Ga₆Co₃RuFe₂ (C2/m, #12) | r2SCAN (remark: doubtful) | mean distance from Fe to its 8 nearest neighbours: 2.522 Å | mean distance from Ru to its 8 nearest neighbours: 2.517 Å
BaSiO3 (R-3m) | r2SCAN | volume: 11.8 Å³/atom
In4AuSb5 (I-4) | r2SCAN+D3(BJ) | formation energy: -0.08 eV/atom
stannite CdCu₂GeSe₄, uniaxial ε_[100] = +1.6%, ε⊥ = 0 | r2SCAN (remark: doubtful: the gap is so narrow that the bands may be crossed or inverted) | calculated smallest direct gap: 0.083 eV; vs observed: unstrained CdCu2GeSe4 (α, stannite type, I-42m): band gap 1.2 eV
CuPtLa₂Ge₂ (P6̄m2, #187) | HISS+SOC | density of states within about 0.2 eV of the Fermi level: 0.446 states/eV per atom
Mg₅STe₄ (I4̄m2, #119) | PBEsol+D3(BJ) | lowest optical phonon at the zone centre (negative if imaginary): 36.99 cm⁻¹
RbCs₃N₆Cl₂ (P4, #75) | HSE06 | calculated band gap: 5.28 eV
HgNa₂SiS₂Se₂ (Fmm2, #42) | r2SCAN | lowest optical phonon at the zone centre (negative if imaginary): 27.41 cm⁻¹
Mg2In (I4/mmm) | rev-vdW-DF2 | calculated band gap: 0.00 eV; vs observed: Mg2In (P-62m): band gap 0 eV (a metal, no gap)
Zn₂SiO₄ (I4̄2m, #121) | HSE06 (remark: doubtful: it includes the strain energy of another functional's geometry) | formation energy: -2.18 eV/atom; vs observed: Zn2SiO4 (R-3): formation enthalpy -1636.7 kJ/mol, or -2.4233 eV/atom (298 K)
CuAu-ordered InCuS₂ (P4̄m2, #115) | PBEsol | bulk modulus: 76 GPa; vs observed: InCuS2 (chalcopyrite, I-42d): bulk modulus 71.1 GPa
WMoIrPt (Pmmm) | PET-OMat-S (machine-learned potential) | formation energy: -0.28 eV/atom